Y2GeSiO7 (space group No. 8) by WC => cell volume per atom 13 Å³/atom
Tl2Pb2CrO6 (space group I4/mmm) by PBE (remark: doubtful) => highest spin moment of any atom 1.190 μ_B
GdIn3Ga6Al (space group No. 167) by PBE+U => unit-cell edge length a 9.294 Å, lattice constant c 20.25 Å
AuAg (space group R-3m), started as R-3m by PBE => cell volume per atom 18 Å³/atom